Simulation summary

r²SCAN run on low-density amorphous InGaZnO4 (5.24 g/cm³), Ga atom (neighbours O at 1.82, 1.83, 1.85 and 1.89 Å; nearest metal Zn at 3.13 Å; 4.71 Å from the defect) at an O vacancy (charge +1; the missing O was bonded to 2 Ga and 1 Zn; nearest metals Ga at 1.8 Å, Zn at 2.1 Å, Ga at 2.7 Å, Zn at 3.1 Å and Zn at 3.6 Å) (remark: not checked against measurements; a learned potential made the glass; this method's Ga and In couplings were 30 to 70% too small in two measured radicals; the isotropic part lacks core polarization; this form is never the stable one in HSE06) finished: isotropic ⁶⁹Ga hyperfine coupling = 62.4 MHz, principal ⁶⁹Ga hyperfine value (smallest in size) = 59.6 MHz, principal ⁶⁹Ga hyperfine value (middle in size) = 60.2 MHz, principal ⁶⁹Ga hyperfine value (largest in size) = 67.3 MHz
HSE06 on r2SCAN geometries run on Ga2O3 with an amorphous structure, Ga atom (neighbours O at 1.81, 1.87 and 1.89 Å; H at 1.61 Å; nearest metal Ga at 3.16 Å; 1.61 Å from the defect) at an O vacancy holding one H (charge 0; as H on metal; the missing O was bonded to 3 Ga; nearest metals Ga at 1.8 Å, Ga at 1.9 Å, Ga at 2.1 Å, Ga at 3.1 Å and Ga at 3.3 Å) (remark: not checked against measurements; a learned potential made the glass; this method's Ga and In couplings were 30 to 70% too small in two measured radicals; the isotropic part lacks core polarization; this form is never the stable one in HSE06) finished: isotropic ⁶⁹Ga hyperfine coupling = 801 MHz, principal ⁶⁹Ga hyperfine value (smallest in size) = 767 MHz, principal ⁶⁹Ga hyperfine value (middle in size) = 768 MHz, principal ⁶⁹Ga hyperfine value (largest in size) = 868 MHz